Task: estimate the DFT-HSE06 result for hexagonal InFeO3 (P63/mmc) (remark: not the ground state).
Answer: largest spin moment on one atom 4.119 μB

Task: estimate the DFT-PBEsol result for cubic CaMnCr4Se8 (F-43m) (uniaxial strain ε = -0.5% along [111]).
Answer: largest spin moment on one atom 4.195 μB, energy relative to the unstrained cell 0.092 meV/atom and uniaxial stress, positive in tension -0.265 GPa